Calculated properties

According to r²SCAN+rVV10, Ba4SnS5 in I4 has a ¹¹⁹Sn Mössbauer quadrupole splitting ΔEQ of 1.74 mm/s. According to r²SCAN+rVV10, Rb2SnAs2O6 in R-3m has a ¹¹⁹Sn Mössbauer quadrupole splitting ΔEQ of 0.04 mm/s. At the r²SCAN+rVV10 level, Cu3Au-type Pt3Sn shows a ¹¹⁹Sn Mössbauer quadrupole splitting ΔEQ of 0.00 mm/s.